First-principles data

1. Pca2_1 ZrO2 (001) slab in vacuum (6 cation layers), polar axis c, with 2 × (OH⁻ added on the positive face and H⁺ added on the negative face) per 27 Å² cell, faces named by its polarization as cut: r2SCAN+rVV10 (remark: not checked against measurements) bulk energy difference ΔE, parent phase minus monoclinic (P21/c) phase 34.8 meV per cation
2. Pca2_1 HfO2 (111) slab in vacuum (5 cation layers), polar axis along c, 2 O replaced by NH on each surface per 45 Å² cell: r2SCAN on r2SCAN+rVV10 geometries (remark: not checked against measurements) bulk energy difference ΔE, parent phase minus monoclinic (P21/c) phase 61.7 meV per cation
3. Pca2_1 Hf0.5Zr0.5O2 (011) slab in vacuum (8 cation layers), polar along c, Hf and Zr ordered in alternate layers, after adsorption of 4 H2O on each face of the 37 Å² cell: PBEsol on r2SCAN+rVV10 geometries (remark: not checked against measurements) bulk energy difference ΔE, parent phase minus monoclinic (P21/c) phase 55.2 meV per cation